Task: estimate the r²SCAN+D4 result for YNHCl (R-3m).
Answer: bulk modulus K 32 GPa

Q: What does r²SCAN give for Fe3Co intermetallic (P42/mmc)?
A: The bulk modulus K is 198 GPa.

Task: estimate the r²SCAN result for Hf10C9 (hafnium carbide) (P-1).
Answer: bulk modulus K 224 GPa

Task: estimate the r²SCAN+U result for KCu3Ni3Sc(P2O7)4 (P2).
Answer: bulk modulus K 124 GPa

Q: What does r²SCAN give for Zr2MoO7 (zirconium molybdenum oxide) (P21/c)?
A: The bulk modulus K is 61 GPa.

Task: estimate the r²SCAN result for Bi6IrO12 (bismuth iridium oxide) (R-3).
Answer: bulk modulus K 76 GPa

Task: estimate the r²SCAN result for TaRu2 (I4/mmm).
Answer: bulk modulus K 260 GPa

Q: What does r²SCAN give for MgHf2TiN4 (magnesium hafnium titanium nitride) (P-6m2)?
A: The bulk modulus K is 222 GPa.

Task: estimate the r²SCAN+rVV10 result for Y8HfN8F2 (R3m).
Answer: bulk modulus K 147 GPa

Task: estimate the r²SCAN result for Hf7SnO16 (hafnium tin oxide) (P1).
Answer: bulk modulus K 215 GPa

Task: estimate the r²SCAN result for La3InN2 (lanthanum indium nitride) (P63/mmc).
Answer: bulk modulus K 74 GPa

Q: What does r²SCAN give for Sc2Zr6Ga3C4Cl (P-6m2)?
A: The bulk modulus K is 126 GPa.